Calculated properties

Task: estimate the HSE06 hybrid DFT result for the (1 0 0) face of nickel boride (Ni3B) (Cmcm, No. 63) (5.4-Å-thick slab).
Answer: electron work function 4.9 eV

Task: estimate the N12 result for the (110) surface of Y2PdGa (P4/mmm) (9.9 Å film).
Answer: electron work function 3.1 eV

Task: estimate the HSEsol result for the (0 1 0) face of Ni-Cu-Al compound NiCuAl (Cmcm, No. 63) (11.7-Å-thick slab).
Answer: electron work function 4.7 eV

Task: estimate the HISS result for the (0 0 1) face of Ti-Nb compound Ti2Nb (I4/mmm, No. 139) (4.4-Å-thick slab).
Answer: electron work function 3.2 eV

Task: estimate the HISS result for the (010) surface of Ag2Cu7Al3 (Imm2) (11.1 Å film).
Answer: electron work function 4.4 eV

Q: What does HSE12 give for the (0 1 0) face of Ta-Nb-Mo compound TaNbMo2 (Cmm2, No. 35) (4.6-Å-thick slab)?
A: The electron work function is 4.6 eV.

Task: estimate the HSE06 hybrid DFT result for the (1 0 0) face of europium iridium silicide (EuIr2Si2) (I4/mmm, No. 139) (6.1-Å-thick slab).
Answer: electron work function 4.3 eV

Task: estimate the HISS+SOC result for the (1 1 0) face of iridium platinum silicide (IrPtSi) (F-43m, No. 216) (8.0-Å-thick slab).
Answer: electron work function 5.2 eV